free-standing (100) slab of polar orthorhombic (Pca21) ZrO$_{2}$ with 6 cation layers, polar c axis, coverage of 2 H$_{2}$O per 26 Å² on each face; one-shot HSE06 on r2SCAN+rVV10 orbitals and geometries (remark: the same calculation in r2SCAN+rVV10 missed its lab check; the bare film is only metastable); energy change from the bare film (per H2O taken up, negative if favorable) -1.109 eV
free-standing (011) slab of polar orthorhombic (Pca21) HfO$_{2}$ with 8 cation layers, polar axis: c, substitution: 3 O → 2 N, substitutions per face per cell: 1, cell area: 37 Å²; LDA on r2SCAN+rVV10 geometries (remark: not checked against measurements; includes the effect of the field from its faces' net charge; the bare film is only metastable); energy change from the bare film (per 3 O replaced by 2 N, taking up NH3 and giving off H2O, negative if favorable) 4.155 eV